First-principles data

When Ta2NbMo13 (P4/mmm) is calculated with MACE-MPA-0 (machine-learned potential), the Hill-averaged shear modulus GH is 106.3 GPa, the polycrystalline Young's modulus (Hill) is 285.8 GPa, the Nb3Mo13–Ta3Mo13 mixing energy (Pm-3m endmembers as reference) is 0.167 meV/atom, the VRH Poisson's ratio is 0.344, the longitudinal wave velocity of the polycrystalline aggregate is 6.390 km s⁻¹ and the S-wave velocity of the polycrystalline material is 3.115 km s⁻¹.
When CsRb2Au3As2 (R-3m) is calculated with hybrid DFT (HSE06), the Hill-averaged shear modulus GH is 8.30 GPa, the polycrystalline Young's modulus (Hill) is 21.69 GPa, the elastic tensor component C11 is 27.56 GPa, the elastic tensor component C12 is 9.33 GPa, the elastic tensor component C13 is 15.03 GPa and the elastic tensor component C33 is 41.50 GPa.
When Ca2ZnO3 (Immm) is calculated with MACE-MPA-0 (machine-learned potential), the Hill-averaged shear modulus GH is 41.29 GPa, the polycrystalline Young's modulus (Hill) is 110.8 GPa, the VRH Poisson's ratio is 0.342, the longitudinal wave velocity of the polycrystalline aggregate is 6.404 km s⁻¹, the S-wave velocity of the polycrystalline material is 3.136 km s⁻¹ and the ΘD (elastic) is 448.8 K.
When Ag2ZnSiS4 (Pmn21) is calculated with PET-OMat-S+D3(BJ) (machine-learned potential), the Hill-averaged shear modulus GH is 20.43 GPa, the polycrystalline Young's modulus (Hill) is 55.61 GPa, the largest normal-mode wavenumber at the simulation cell's Brillouin-zone center is 527.1 cm⁻¹, the VRH Poisson's ratio is 0.361, the longitudinal wave velocity of the polycrystalline aggregate is 4.593 km s⁻¹ and the S-wave velocity of the polycrystalline material is 2.141 km s⁻¹.
We ran PET-OMAD-S (machine-learned potential) on TaW2Mo (Fm-3m) and found that its Hill-averaged shear modulus GH is 94.99 GPa, its polycrystalline Young's modulus (Hill) is 254.0 GPa, its elastic tensor component C11 is 397.8 GPa, its elastic tensor component C12 is 190.8 GPa, its elastic tensor component C44 is 89.71 GPa and its VRH Poisson's ratio is 0.337.
We ran PET-OMat-S (machine-learned potential) on Fe2Co2PtNi (P-3m1) and found that its Hill-averaged shear modulus GH is 65.63 GPa, its polycrystalline Young's modulus (Hill) is 176.2 GPa, its elastic tensor component C11 is 336.9 GPa, its elastic tensor component C12 is 132.9 GPa, its elastic tensor component C13 is 89.85 GPa and its elastic tensor component C33 is 379.2 GPa.
When WV2IrO8 (Imm2) is calculated with DFT (r2SCAN) (remark: doubtful), the Hill-averaged shear modulus GH is 99.54 GPa, the polycrystalline Young's modulus (Hill) is 263.4 GPa, the VRH Poisson's ratio is 0.323, the longitudinal wave velocity of the polycrystalline aggregate is 6.915 km s⁻¹, the S-wave velocity of the polycrystalline material is 3.537 km s⁻¹ and the ΘD (elastic) is 538.1 K.
We ran PET-MAD-S 1.6 (machine-learned potential) on BiMoN3 (C2/c) and found that its Hill-averaged shear modulus GH is 33.90 GPa, its polycrystalline Young's modulus (Hill) is 78.75 GPa, its largest normal-mode wavenumber at the simulation cell's Brillouin-zone center is 1055 cm⁻¹, its VRH Poisson's ratio is 0.162, its longitudinal wave velocity of the polycrystalline aggregate is 3.460 km s⁻¹ and its S-wave velocity of the polycrystalline material is 2.198 km s⁻¹.
We ran SevenNet-l3i5 (machine-learned potential) on Y6AsSb5 (C2/m) and found that its Hill-averaged shear modulus GH is 29.28 GPa, its polycrystalline Young's modulus (Hill) is 75.94 GPa, its VRH Poisson's ratio is 0.297, its longitudinal wave velocity of the polycrystalline aggregate is 4.188 km s⁻¹, its S-wave velocity of the polycrystalline material is 2.250 km s⁻¹ and its ΘD (elastic) is 243.1 K.
When Cs2Ga2As2O (C2/m) is calculated with MACE-MPA-0 (machine-learned potential), the Hill-averaged shear modulus GH is 16.40 GPa, the polycrystalline Young's modulus (Hill) is 39.71 GPa, the VRH Poisson's ratio is 0.211, the longitudinal wave velocity of the polycrystalline aggregate is 3.034 km s⁻¹, the S-wave velocity of the polycrystalline material is 1.837 km s⁻¹ and the ΘD (elastic) is 199.3 K.
We ran DFT (r2SCAN) on AgIn2PTe2 (I-4m2) and found that its Hill-averaged shear modulus GH is 18.12 GPa, its polycrystalline Young's modulus (Hill) is 48.47 GPa, its elastic tensor component C11 is 80.79 GPa, its elastic tensor component C12 is 26.73 GPa, its elastic tensor component C13 is 41.26 GPa and its elastic tensor component C33 is 67.18 GPa.
When Bi4Te4SO (P2/m) is calculated with SevenNet-l3i5+D3(BJ) (machine-learned potential), the Hill-averaged shear modulus GH is 15.08 GPa, the polycrystalline Young's modulus (Hill) is 40.30 GPa, the largest normal-mode wavenumber at the simulation cell's Brillouin-zone center is 198.5 cm⁻¹ and the VRH Poisson's ratio is 0.337.
When Hf2TiNbN4 (R3m) is calculated with MACE-MPA-0 (machine-learned potential), the Hill-averaged shear modulus GH is 127.1 GPa, the polycrystalline Young's modulus (Hill) is 331.1 GPa, the elastic tensor component C11 is 446.5 GPa, the elastic tensor component C12 is 185.1 GPa, the elastic tensor component C13 is 215.1 GPa and the elastic tensor component C33 is 385.8 GPa.
We ran PET-OMat-S (machine-learned potential) on Ru2PdNiSiGe3 (Cm) and found that its Hill-averaged shear modulus GH is 64.40 GPa, its polycrystalline Young's modulus (Hill) is 169.6 GPa, its largest normal-mode wavenumber at the simulation cell's Brillouin-zone center is 366.5 cm⁻¹, its Ru2PdNiGe4–Ru2PdNiSi4 mixing energy (Pm endmembers as reference) is 7.358 meV/atom, its VRH Poisson's ratio is 0.317 and its longitudinal wave velocity of the polycrystalline aggregate is 5.273 km s⁻¹.
We ran MACE-MPA-0 (machine-learned potential) on K4AuCuAsP (Cm) and found that its Hill-averaged shear modulus GH is 10.31 GPa, its polycrystalline Young's modulus (Hill) is 26.64 GPa, its largest normal-mode wavenumber at the simulation cell's Brillouin-zone center is 316.0 cm⁻¹, its K4AuCuAs2–K4AuCuP2 mixing energy (C2/m endmembers as reference) is 3.924 meV/atom, its VRH Poisson's ratio is 0.292 and its longitudinal wave velocity of the polycrystalline aggregate is 3.024 km s⁻¹.
We ran PET-OMat-S (machine-learned potential) on Au3Al2 (Pnma) and found that its Hill-averaged shear modulus GH is 27.38 GPa, its polycrystalline Young's modulus (Hill) is 75.07 GPa, its VRH Poisson's ratio is 0.371, its longitudinal wave velocity of the polycrystalline aggregate is 3.364 km s⁻¹, its S-wave velocity of the polycrystalline material is 1.524 km s⁻¹ and its ΘD (elastic) is 194.6 K.
We ran DFT (r2SCAN) on ordered K2.5Rb0.5AuBr2 (C2) and found that its Hill-averaged shear modulus GH is 7.49 GPa, its polycrystalline Young's modulus (Hill) is 19.18 GPa, its Rb3AuBr2–K3AuBr2 mixing energy (Immm endmembers as reference) is 1.991 meV/atom, its VRH Poisson's ratio is 0.280, its longitudinal wave velocity of the polycrystalline aggregate is 2.579 km s⁻¹ and its S-wave velocity of the polycrystalline material is 1.426 km s⁻¹.
We ran Stillinger-Weber (force field) on ZnCdHg4S2Se4 (Cm) and found that its Hill-averaged shear modulus GH is 24.30 GPa, its polycrystalline Young's modulus (Hill) is 64.18 GPa, its largest normal-mode wavenumber at the simulation cell's Brillouin-zone center is 412.6 cm⁻¹, its CdHg2SSe2–ZnHg2SSe2 mixing energy (Cmc21 endmembers as reference) is 2.397 meV/atom, its VRH Poisson's ratio is 0.320 and its longitudinal wave velocity of the polycrystalline aggregate is 3.568 km s⁻¹.
We ran PET-OMat-S (machine-learned potential) on FePtNi6 (P-6m2) and found that its Hill-averaged shear modulus GH is 77.61 GPa, its polycrystalline Young's modulus (Hill) is 204.6 GPa, its elastic tensor component C11 is 312.4 GPa, its elastic tensor component C12 is 138.8 GPa, its elastic tensor component C13 is 113.8 GPa and its elastic tensor component C33 is 331.5 GPa.
We ran PET-OMat-S+D3(BJ) (machine-learned potential) on ZnAlSbTe (Cm) and found that its Hill-averaged shear modulus GH is 25.79 GPa, its polycrystalline Young's modulus (Hill) is 66.04 GPa, its VRH Poisson's ratio is 0.281, its longitudinal wave velocity of the polycrystalline aggregate is 4.132 km s⁻¹, its S-wave velocity of the polycrystalline material is 2.282 km s⁻¹ and its ΘD (elastic) is 247.4 K.
We ran DFT (r2SCAN) on KAgO2 (Cmcm) and found that its Hill-averaged shear modulus GH is 16.47 GPa, its polycrystalline Young's modulus (Hill) is 42.85 GPa, its VRH Poisson's ratio is 0.301, its longitudinal wave velocity of the polycrystalline aggregate is 3.809 km s⁻¹, its S-wave velocity of the polycrystalline material is 2.033 km s⁻¹ and its ΘD (elastic) is 255.0 K.
We ran DFT (r2SCAN) on FePtCo2Mn8 (Pm) (remark: doubtful) and found that its Hill-averaged shear modulus GH is 34.84 GPa, its polycrystalline Young's modulus (Hill) is 94.78 GPa, its largest normal-mode wavenumber at the simulation cell's Brillouin-zone center is 292.6 cm⁻¹, its VRH Poisson's ratio is 0.360, its longitudinal wave velocity of the polycrystalline aggregate is 4.487 km s⁻¹ and its S-wave velocity of the polycrystalline material is 2.097 km s⁻¹.
When NbMoC2 (P-62m) is calculated with SevenNet-l3i5 (machine-learned potential), the Hill-averaged shear modulus GH is 158.4 GPa, the polycrystalline Young's modulus (Hill) is 398.2 GPa, the largest normal-mode wavenumber at the simulation cell's Brillouin-zone center is 677.6 cm⁻¹, the MoC–NbC mixing energy (P-6m2 endmembers as reference) is 19.00 meV/atom, the VRH Poisson's ratio is 0.257 and the longitudinal wave velocity of the polycrystalline aggregate is 7.766 km s⁻¹.
We ran PET-OMat-S (machine-learned potential) on TaNb2W2Mo (Cmmm) and found that its Hill-averaged shear modulus GH is 62.66 GPa, its polycrystalline Young's modulus (Hill) is 172.1 GPa, its VRH Poisson's ratio is 0.373, its longitudinal wave velocity of the polycrystalline aggregate is 4.788 km s⁻¹, its S-wave velocity of the polycrystalline material is 2.155 km s⁻¹ and its ΘD (elastic) is 281.2 K.